First-principles data

crystal	space group	system	method	remark	result
Fe6AlSi5	Immm	(001) surface, 11.7 Å film	r²SCAN	doubtful: it includes the strain energy of another functional's geometry	surface energy 2.33 J/m²
V5Rh4Pd	#123	Ni_{Rh} defect (site 1 of 2), doped with 12.5% nickel	GGA-PBEsol	-	density of states within about 0.4 eV of the Fermi level 1.030 states/eV per atom
Ni9Hf7Ti2	#8	-	r²SCAN	-	mean distance from Ti to its 7 nearest neighbours 2.662 Å; mean distance from Hf to its 7 nearest neighbours 2.696 Å
V3W3Mo2	#71	(100) surface, 4.6 Å slab	r²SCAN	-	density of states within about 0.2 eV of the Fermi level 1.000 states/eV per atom
In2ZrSe3	P21/m	sheet, 2 layers	HSE	-	calculated band gap 0.35 eV
Zr6Co4AgAu	I4/mmm	-	HSE12s	-	calculated band gap 0.00 eV
SrZnOTe	P63mc	(11-20) surface, 6.2 Å film	N12	-	ionization potential 4.56 eV
Ta6VRu	#139	Ag_{Ru} defect, 1/4 substitution	GGA-PBEsol	-	density of states within about 0.4 eV of the Fermi level 0.945 states/eV per atom